| Crystal | Symmetry | Method | N(EF) with SOC [per eV per atom] |
|---|---|---|---|
| GaPo | No. 187 | r2SCAN+rVV10 | 0.019 |
| Hf2InRh3 | No. 123 | r2SCAN | 0.54 |
| Sr2Pt3ZnAl4 | P-4m2 | r2SCAN | 0.50 |
| Ga5IrZr | No. 123 | r2SCAN | 0.35 |